Task: estimate the DFT (PBEsol) result for the (100) surface of Mn2SiGe in P21 (13.7 Å film).
Answer: mean distance to the nearest neighbour 2.340 Å, distance between the film's outermost nuclei 12.45 Å and shortest distance between two atoms 2.290 Å